Simulation summary

crystal  symmetry  case  theory  remark  result
monoclinic Mg2Cd2STe3  Cm, #8  -  DFT (r2SCAN)  -  static relative permittivity 9
tetragonal Mg2SeS  P-4m2, #115  superlattice with a 3 + 3 repeat  DFT (r2SCAN)  -  crystal density 2.726 g/cm^3; mean NN distance 2.502 Å; cell parameter a 4.105 Å; c 17.32 Å; Se–neighbour distance averaged over the 4 closest atoms 2.557 Å; S–neighbour distance averaged over the 4 closest atoms 2.463 Å
ScZrCoZn  P4mm  -  DFT (PBEsol)  -  incompressibility 111 GPa
tetragonal TiWCu  I4mm, #107  cell parameters taken from TiWAl  DFT (PBEsol)  -  mean NN distance 2.701 Å; avg. NN distance at the Cu site (10 neighbors) 2.758 Å
tetragonal MgIn2S4  I-42m, #121  -  r²SCAN+D3(BJ)  doubtful  mh* (harmonic average over directions) 0.618 m_0
tetragonal FeNi2CuN  P4/mmm, #123  -  r²SCAN+rVV10  -  computed E_gap 0.0 eV
SrAg4In  F-43m  -  rev-vdW-DF2  -  mean atomic volume 21 Å³ per atom
hexagonal RbBC  P63/mmc, #194  -  vdW-DF3-opt1  -  computed E_gap 0.0 eV
cubic CsBaHgSb  F-43m, #216  -  PET-MAD-S 1.6+D3(BJ) (machine-learned potential)  -  E_f -0.7 eV/atom
orthorhombic YAuNi  Imma, #74  -  hybrid DFT (HSE06)  -  lowest ω_opt(Γ) (< 0 if imaginary) -41.61 1/cm
HfTa3Ti6Ir2  R3m  -  MACE-MPA-0 (machine-learned potential)  -  E_f -0.3 eV/atom
tetragonal Mo3B2  P4/mbm, #127  -  DFT (PBEsol)  -  mean atomic volume 11 Å³ per atom
rhombohedral Au2GeSb  R3m, #160  -  HISS+SOC  -  computed E_gap 0.0 eV
monoclinic Li2SiSe3  Cc, #9  -  AM05  -  electron band mass 0.37 m_0
orthorhombic TiTaWMo  Cmm2, #35  -  DFT (r2SCAN)  -  density of states within about 0.2 eV of the Fermi energy 1.078 states/eV per atom; average Fermi velocity 3.786 10⁵ m/s; direction-averaged ωp 6.209 eV; (ρλ)_avg over directions 7.001 10⁻¹⁶ Ω m²
orthorhombic InGaAl3P5  Imm2, #44  -  DFT (r2SCAN)  doubtful  electron band mass 0.34 m_0
tetragonal SrCd2PtPb  I4mm, #107  -  r²SCAN+SOC  -  E_f -0.5 eV/atom
rhombohedral Hg5Sn3Se8  R-3m, #166  -  DFT (PBEsol)  -  mean atomic volume 24 Å³ per atom
SbNO  Cc  -  optB86b-vdW  -  mean atomic volume 19 Å³ per atom
tetragonal Ru2Al3  I4/mmm, #139  biaxial ε∥ = -1.5%, (110) plane  revTPSS  -  density of states within about 0.2 eV of the Fermi energy 0.262 states/eV per atom; ΔE vs. the undeformed cell 7.985 meV per atom; mean in-plane stress σ∥ (positive = tensile) -6.507 GPa
NbPt2  Immm  +0.8% biaxial strain in the (001) plane  DFT (r2SCAN)  -  lowest ω_opt(Γ) (< 0 if imaginary) 100.9 1/cm
monoclinic HgTl2PbBr4  C2/m, #12  -  DFT (PBEsol)  without LO-TO splitting  highest Γ-point phonon frequency 128 1/cm
tetragonal MnFe2Ni  I4/mmm, #139  -  DFT (r2SCAN)  doubtful: it relaxed to a cell whose proportions differ from the given one's by over 8%  single-crystal elastic constant C33 217.9 GPa; single-crystal elastic constant C44 83.77 GPa; largest local spin magnetic moment μ_spin 3.535 μ_B
tetragonal TaPd2Pt  P4/mmm, #123  -  DFT-LDA  -  incompressibility 281 GPa